DFT results

Compound; Space group; Case; Method; Result
Cu2Al; -; film, in (10-10) orientation,, around 11 Å thick, {211} surface in the parent cubic setting, substitutional Pt on the outermost Al sites; HSE06 hybrid DFT; calculated bandgap energy 0.0 eV
Zr2S3(010) surface; C2/m, #12; film thickness 10.7 Å; DFT (PBEsol); average DOS within approximately ±0.2 eV of the Fermi level 0.442 states/eV per atom